gallium arsenide GaAs, Ga monovacancy next to a Si-on-Ga substitution, charge -1, spin 1/2, about C1 symmetry, nucleus: As with 4 Ga at 2.45 to 2.47 Å, 4.09 Å from the atom with the most spin by DFT-HSE06 => quadrupole coupling eQVzz/h of ⁷⁵As 11.1 MHz, field-gradient asymmetry η 0.42, net spin on the atom (in its Voronoi cell) 0.036 electrons, net s spin on the atom (in its PAW sphere) 0.001 electrons, net p spin on the atom (in its PAW sphere) 0.021 electrons